Compound & Symmetry & Theory & Result \\
\hline
NaLi6Sc & R-3m & PET-OMat-S (machine-learned potential) & C$_{44}$ 4.98 GPa; Poisson's ratio (Hill) 0.377; longitudinal wave velocity of the polycrystalline aggregate 4.503 km/s; v$_t$ (polycrystal) 2.001 km/s; Debye temperature from elastic wave velocities 239.4 K \\
MgHg3S4 & P3m1 & PBEsol & C$_{44}$ 13.46 GPa; largest normal-mode wavenumber at the simulation cell's Brillouin-zone center 339.3 cm-1; Poisson's ratio (Hill) 0.377; longitudinal wave velocity of the polycrystalline aggregate 3.555 km/s; v$_t$ (polycrystal) 1.582 km/s; Debye temperature from elastic wave velocities 182.6 K \\
In$_3$GaSe$_2$S$_2$ & #156 & PET-OMat-S+D3(BJ) (machine-learned potential) & C$_{44}$ 8.62 GPa; Poisson's ratio (Hill) 0.277 \\
LaSi2TaO8 & I-4m2 & SevenNet-0+D3(BJ) (machine-learned potential) & C$_{44}$ 49.55 GPa \\